Calculations on the reaction Si-CH3 + H2O → Si-OH + CH4 of one molecule with one Si-CH3 bond in amorphous carbon-doped silicon oxide (SiCOH) with a methyl/Si molar ratio of two thirds (represented by Si27C18O45H54) (at one 1.83 Å bond picked as typical, with the attacked Si bonded to 3 O and 1 C, and the leaving C to 3 H and 1 Si at angles of 108°, 111° and 113° to the bond, at the transition state) with r2SCAN+rVV10 (remark: the glass is a bond-switching model) yield an imaginary frequency (rest of the glass fixed) of 1044 cm^-1, a leaving-group distance d(Si–C_lg) at the attacked Si of 2.13 Å, a Si···O separation of the attacked centre and the guest molecule's O of 1.81 Å, a distance between the O of the molecule and the transferred H of 1.29 Å and an interatomic distance between the departing C and the migrating H of 1.31 Å.